{"compound": "Cr2GaC MAX phase", "space_group": "P63/mmc", "system": "Cu substituting for Cr, 1 in 16", "method": "PBEsol", "remark": "doubtful", "substitution energy E_sub [eV]": 1.36}